According to transition-state theory on optB88-vdW//r²SCAN+rVV10, the reaction HfCl4 → HfCl3* + Cl* at a full inhibitor layer of butylamine (bound by BuNH2 → C4H10N* + ½ H2; 6.1 per nm²) on pristine W(110) (10 Pa gas pressure, 1.48 nm² cell) (remark: not checked against measurements; a higher saddle may lie on the way; from a constrained structure, not a true saddle; the product can fall back, so it assumes a further step that takes 1 s; the top may be a constrained point on the way into the layer; with estimated vibrations) has a log10(net TOF / s⁻¹) at 150 °C, without competing reactions of -37.6, a log10(net TOF / s⁻¹) at 250 °C, without competing reactions of -32.5 and a log10(net TOF / s⁻¹) at 350 °C, without competing reactions of -29.5.
According to r²SCAN molecular dynamics, one impact of a neutral 50 eV Ar atom on clean Si(100) (p(2×2), buckled dimers) (incident along the normal, aimed at a point 0.1 Å from the middle of the widest gap between the top atoms, on a line that passes 2.00 Å from Si 1.4 Å below the top and 0.10 Å from Si 2.7 Å below the top, slab at 0 K, depths below the host's highest atom, negative above it) (remark: one trajectory, not a mean) has a net potential-energy increase ΔE_p after 0.8 fs of -0.02 eV, a net potential-energy increase ΔE_p after 5 fs of 0.05 eV, a net potential-energy increase ΔE_p after 9.2 fs of 0.38 eV, a net potential-energy increase ΔE_p after 13.4 fs of 1.57 eV, a net potential-energy increase ΔE_p after 17.7 fs of 5.16 eV and a net potential-energy increase ΔE_p after 22.3 fs of 12.72 eV.